compound & symmetry & case & theory & Nb–neighbour distance averaged over the 7 closest atoms [Å] \\
\hline
Hf$_2$NbWO$_8$ & P1, triclinic & SL with (m, n) = (2, 2) & GGA-PBE & 2.124 \\